{"formula": "orthorhombic ordered Mg0.5Zn0.5O", "sg": "Cmmm, No. 65", "case": "starting from Cmmm polymorph 1", "xc": "SevenNet-0 (machine-learned potential)", "formation enthalpy [eV/atom]": -2.0}
{"formula": "orthorhombic O3PbRuSe", "sg": "Amm2, No. 38", "xc": "DFT-PBE", "remark": "doubtful: it includes the strain energy of another functional's geometry", "formation enthalpy [eV/atom]": -0.6}
{"formula": "HgMnSSe", "sg": "R3m", "xc": "PET-OMat-S (machine-learned potential)", "formation enthalpy [eV/atom]": -0.4}
{"formula": "monoclinic ordered In0.75Ga0.25Te0.375Se0.625", "sg": "Pm, No. 6", "xc": "MACE-MPA-0+D3(BJ) (machine-learned potential)", "formation enthalpy [eV/atom]": -0.4}
{"formula": "trigonal ordered Na0.5Li0.5BaPdH3", "sg": "P-3m1, No. 164", "xc": "PBE+SOC", "formation enthalpy [eV/atom]": -0.5}
{"formula": "orthorhombic Al2NPSr4", "sg": "Amm2, No. 38", "xc": "MACE-MPA-0 (machine-learned potential)", "formation enthalpy [eV/atom]": -0.4}
{"formula": "Re2SSe3", "sg": "P-6m2", "xc": "DFT-PBE", "remark": "doubtful: it includes the strain energy of another functional's geometry", "formation enthalpy [eV/atom]": -0.1}
{"formula": "cubic Ag4MgSn", "sg": "F-43m, No. 216", "xc": "DFT-PBE", "formation enthalpy [eV/atom]": 0.0}
{"formula": "Fe4Co4CN", "sg": "P4/mmm", "xc": "DFT-PBEsol", "formation enthalpy [eV/atom]": 0.0}
{"formula": "CuCr2S4", "sg": "Fd-3m", "case": "started as Fd-3m", "xc": "SevenNet-0 (machine-learned potential)", "formation enthalpy [eV/atom]": -0.7}
{"formula": "trigonal ordered Hf1.5Ti0.5AlC", "sg": "P-3m1, No. 164", "case": "P-3m1 ordering, 17% unlike pairs", "xc": "DFT-r2SCAN", "formation enthalpy [eV/atom]": -0.8}
{"formula": "rock-salt silver monoiodide", "xc": "PET-MAD-S 1.6 (machine-learned potential)", "formation enthalpy [eV/atom]": -0.4, "experiment": "AgI (phase not stated): formation enthalpy -61.84 kJ/mol (298 K)"}
{"formula": "trigonal Au2Ge2Te5", "sg": "P-3m1, No. 164", "case": "P-3m1 ordering, 0% unlike pairs", "xc": "rVV10", "formation enthalpy [eV/atom]": 0.0}
{"formula": "orthorhombic GeNiPt", "sg": "Amm2, No. 38", "xc": "MACE-MPA-0 (machine-learned potential)", "formation enthalpy [eV/atom]": -0.3}
{"formula": "monoclinic B8FeMn", "sg": "P2/m, No. 10", "xc": "PET-OMat-S (machine-learned potential)", "formation enthalpy [eV/atom]": -0.2}
{"formula": "tetragonal O6SnSr2Ta", "sg": "P4/mmm, No. 123", "xc": "DFT (LDA)", "formation enthalpy [eV/atom]": -2.9}